crystal; space group; method; remark; formation energy [eV/atom]
MgLi2SnS4; I-42m; r²SCAN-L; -; -1.20
Sc2AsPO6; R3m; vdW-DF2; doubtful: it includes the strain energy of another functional's geometry; -2.55